DFT results

Calculations on the (010) α-Ga surface (film 7.7 angstroms in thickness) with PBE+D3(BJ) (remark: doubtful) yield an average DOS within approximately ±0.2 eV of the Fermi level of 0.439 states/eV per atom. Calculations on the (100) RhCuAl₄ surface [I422, tetragonal] (film 9.0 angstroms in thickness) with PBEsol yield an average nearest-neighbor distance of 2.477 angstrom, a film thickness t from the outermost nuclear positions of 7.560 angstrom and a shortest interatomic distance d_min of 2.442 angstrom. With PBEsol, we obtain for an oxygen atom occupying a nitrogen lattice site (O(N)) (site 1 of 4) in InAlN₂ [Cm, monoclinic] (dopant: O, 25%) an a-axis length of 12.06 angstrom, a lattice parameter b of 3.289 angstrom, a c-axis lattice parameter of 5.909 angstrom, a mean dopant–neighbour distance over the 4 closest atoms of 2.094 angstrom and a volumetric strain based on volume per atom of 2.017 %. Calculations on the (010) InGa₂Al₂As₅ surface [Cm, monoclinic] (film 8.2 angstroms in thickness) with r²SCAN yield an electron affinity χ of 3.9 eV. Calculations on Ba2SrSi6N2O12 [P3] with MACE-MPA-0+D3(BJ) (machine-learned potential) yield a bulk modulus K of 77 GPa. Calculations on a neutral missing phosphorus atom (v(P)) (site 3 of 3) in Ga₅P₃AsSb [Cm, monoclinic] (relative to the pure elements, supercell of 30 atoms) with r²SCAN yield an E_f of 3.6 eV. With PET-OMAD-S (machine-learned potential), we obtain for the (11-20) InAlSb₂ surface [R3m, rhombohedral] (film 4.5 angstroms in thickness) an E_surf of 0.4 J/m^2. With AM05, we obtain for Pd4Si3Ge [Pm] (remark: doubtful: it includes the strain energy of another functional's geometry) a ΔH_mix relative to PdSi (Pnma) and PdGe (Pnma) of 5.514 meV atom⁻¹. Calculations on the (100) surface of Si3GeSn2 [Imm2] (6.2 Å film, hydrogen-capped) with PBE yield a surface formation energy with respect to the bulk and H₂ molecules of 0.230 J/m^2. Calculations on the (110) surface of rock-salt TaC [Fm-3m] (6.3 Å film) with RPBE (remark: doubtful: it includes the strain energy of another functional's geometry) yield an E_surf of 3.0 J/m^2. As measured, TaC (phase not stated) has a mean surface energy of 1.29 J/m² (1373 K). Calculations on the (11-20) hcp Y surface (film 9.0 angstroms in thickness) with r²SCAN yield an E_vac − EF of 3.1 eV. In experiments on Y (hcp, P63/mmc), the work function is 3.1 eV (polycrystal). With rev-vdW-DF2, we obtain for a nanosheet of alpha-SnSe [Pnma, orthorhombic] (3-layer stack) an average nearest-neighbor distance of 2.756 angstrom, a z_max − z_min of the atomic positions of 14.59 angstrom and an average spacing between adjacent layers of 5.835 angstrom. Calculations on KMgAs [P4/nmm, tetragonal] with SevenNet-l3i5 (machine-learned potential) yield a V/N of 28 Å³/atom. With r²SCAN+D3(BJ)-ATM, we obtain for a neutral missing zirconium atom (v(Zr)) (site 4 of 4) in HfZr₇N₈ [C2/m, monoclinic] (32-atom supercell) an average DOS within approximately ±0.4 eV of the Fermi level of 0.269 states/eV per atom. With PET-OMat-S+D3(BJ) (machine-learned potential), we obtain for neutral copper in an interstitial position (Cuᵢ) in Pb₂SnI₆ [P-3m1, trigonal] (relative to the pure elements, supercell of 36 atoms) an E_f of 1.4 eV. With HSE06@PBE, we obtain for the (100) SiO₂ surface [Pna2₁, orthorhombic] (film 10.2 angstroms in thickness) a calculated band gap Eg of 4.2 eV. In experiments on bulk SiO2 (quartz, P3121), the band gap is 9.0 eV (approximate). With PBEsol, we obtain for GaAl₄P₂Sb₃ [R3m, rhombohedral] (remark: without LO-TO splitting) a highest optical phonon frequency at Γ of 424 cm^-1. Calculations on a hafnium atom occupying a niobium lattice site (Hf(Nb)) in NbW₂CrP₂ [P4mm, tetragonal] (1/4 substitution) with r²SCAN yield an average DOS within approximately ±0.4 eV of the Fermi level of 0.462 states/eV per atom. With PBE+D3(BJ), we obtain for a nanosheet of 2H-CdI₂ [P-3m1, trigonal] (4-layer stack) an average nearest-neighbor distance of 2.998 angstrom, a z_max − z_min of the atomic positions of 24.07 angstrom and an average spacing between adjacent layers of 6.866 angstrom. Calculations on a neutral missing gallium atom (v(Ga)) (next to 3 N) in Ga₃AlN₃As [P3m1, trigonal] (32-atom supercell) with PBEsol yield a mean outward displacement of first-shell atoms from the defect site of -0.064 angstrom and a maximum change in position of a host atom of 2.154 angstrom. With AM05, we obtain for Zn4SeO3 [P-43m] a V/N of 14 Å³/atom. With r²SCAN+D3(BJ), we obtain for Mg₂H₂O₃ [P-3m1, trigonal] a V/N of 8 Å³/atom. With rVV10, we obtain for TaSnSe₄ [P2/m, monoclinic] (remark: doubtful: it includes the strain energy of another functional's geometry) an E_form of -0.5 eV per atom. With PBEsol, we obtain for the (110) surface of InN [F-43m] (8.8 Å film) an average nearest-neighbor distance of 2.113 angstrom, a film thickness t from the outermost nuclear positions of 7.157 angstrom and a shortest interatomic distance d_min of 2.057 angstrom.